First-principles data

Nb2W2Se7Te (Cm) (-3% biaxial strain in the (100) plane) was studied in GFN1-xTB (tight binding), where its density of states within about 0.4 eV of the Fermi level equals 0.581 states/eV per atom, its energy relative to the unstrained cell equals 11.47 meV/atom and its mean in-plane stress, positive in tension equals -3.279 GPa.